Simulation summary

Calculations on Rb2NaHgF6 (space group Fm-3m, cubic) with PET-MAD-S 1.6 (machine-learned potential) yield a lowest zone-centre optic mode frequency (negative when imaginary) of 16.33 1/cm.

Calculations on Zr2MoAu (space group Fm-3m, cubic) (under biaxial strain of +2% in the (001) plane) with HISS yield a lowest zone-centre optic mode frequency (negative when imaginary) of 123.8 1/cm.

With PBEsol, we obtain for Ga3NPSb (space group P3m1, trigonal) a lowest zone-centre optic mode frequency (negative when imaginary) of 44.61 1/cm.

Calculations on Sc3RhAl3Si2 (space group P-62m, hexagonal) with PBEsol yield a lowest zone-centre optic mode frequency (negative when imaginary) of 164.1 1/cm, a ρph(300 K) in the ab plane of 36.94 μΩ-cm, a phonon resistivity ρph parallel to c at T = 300 K of 41.41 μΩ-cm, a total EPC strength λ of 0.258 and a 300 K electron mean free path of 8.447 nm.

With r²SCAN, we obtain for Nb5Hf (space group C2/m, monoclinic) (using the Nb5V cell parameters) a lowest zone-centre optic mode frequency (negative when imaginary) of 100.4 1/cm.

With PBEsol, we obtain for NbCoNiAl (space group F-43m, cubic) (+2% [111] uniaxial strain) a lowest zone-centre optic mode frequency (negative when imaginary) of 100.5 1/cm.

With PBEsol, we obtain for Mn2InAl (space group P4/mmm, tetragonal) a lowest zone-centre optic mode frequency (negative when imaginary) of 123.1 1/cm.

Calculations on CrCo5 (space group P4/mmm, tetragonal) with PBEsol yield a lowest zone-centre optic mode frequency (negative when imaginary) of 120.0 1/cm.

With r2SCAN+D4, we obtain for SrZnO2 (space group R-3m, rhombohedral) (under biaxial strain of +2% in the (10-10) plane) a lowest zone-centre optic mode frequency (negative when imaginary) of 115.8 1/cm, an orientationally averaged electronic relative permittivity εr,∞ of 3.195 and a zero-frequency electronic refractive index (directional average) of 1.787.

With r²SCAN, we obtain for Ti2VSi2 (space group P4/mbm, tetragonal) (+1% [110] uniaxial strain) a lowest zone-centre optic mode frequency (negative when imaginary) of 147.7 1/cm.

With sX-LDA, we obtain for α-O (at 1.5 gigapascals) a lowest zone-centre optic mode frequency (negative when imaginary) of 147.5 1/cm.

With PBEsol, we obtain for Mg2ThS4 (space group Cmmm, orthorhombic) a lowest zone-centre optic mode frequency (negative when imaginary) of 52.98 1/cm, an orientationally averaged electronic relative permittivity εr,∞ of 6.099 and a zero-frequency electronic refractive index (directional average) of 2.470.

Calculations on Ir6SiGe (space group I-42m, tetragonal) (+2.25% [001] uniaxial strain) with HSE06 yield a lowest zone-centre optic mode frequency (negative when imaginary) of 67.00 1/cm.

With WC, we obtain for BaMgPH (space group P63mc, hexagonal) (under biaxial strain of -3% in the (0001) plane) a lowest zone-centre optic mode frequency (negative when imaginary) of 69.19 1/cm.

Calculations on galena (PbS) (space group Fm-3m, cubic) (+3% [110] uniaxial strain, lateral dimensions fixed) with r2SCAN+rVV10 yield a lowest zone-centre optic mode frequency (negative when imaginary) of -41.00 1/cm.

With LDA, we obtain for MgC2 (space group P42/mnm, tetragonal) (under biaxial strain of +1% in the (001) plane) a lowest zone-centre optic mode frequency (negative when imaginary) of -105.4 1/cm, an orientationally averaged electronic relative permittivity εr,∞ of 4.315, a zero-frequency electronic refractive index (directional average) of 2.077 and a refractive index difference ne − no of -0.165.

With r²SCAN, we obtain for FePtP (space group P4/nmm, tetragonal) a lowest zone-centre optic mode frequency (negative when imaginary) of 12.68 1/cm.

Calculations on NaCdSb (space group P4/nmm) with PBEsol yield a lowest zone-centre optic mode frequency (negative when imaginary) of 24.56 1/cm.

Calculations on BeZn3Se4 (space group Pm, monoclinic) (under biaxial strain of +1.6% in the (010) plane) with r²SCAN yield a lowest zone-centre optic mode frequency (negative when imaginary) of 59.36 1/cm, an orientationally averaged electronic relative permittivity εr,∞ of 6.127 and a zero-frequency electronic refractive index (directional average) of 2.475.

Calculations on BeCuGaS3 (space group Cm) with HSE06 yield a lowest zone-centre optic mode frequency (negative when imaginary) of 89.38 1/cm.

With PBEsol, we obtain for InGa5Bi6 (space group P3m1, trigonal) (at 2 gigapascals) (remark: doubtful: differences from other cells or methods may come from unequal k-meshes, smearings or other settings) a lowest zone-centre optic mode frequency (negative when imaginary) of 16.58 1/cm.

Calculations on Ge9C (space group R3m, rhombohedral) (-1.6% [0001] uniaxial strain) with r²SCAN yield a lowest zone-centre optic mode frequency (negative when imaginary) of 50.71 1/cm.

Calculations on CrPb2 (space group I4/mmm, tetragonal) with SevenNet-0 (machine-learned potential) (remark: not the ground state) yield a lowest zone-centre optic mode frequency (negative when imaginary) of 47.05 1/cm.

Calculations on Cr3Al (space group Fm-3m) with r²SCAN (remark: doubtful) yield a lowest zone-centre optic mode frequency (negative when imaginary) of 216.9 1/cm.